TiAlO3 (R3c)
functional: r2SCAN+rVV10
remark: doubtful: it includes the strain energy of another functional's geometry
energy of mixing from Al2O3 and Ti2O3 in the R-3c structure: 123.9 meV/atom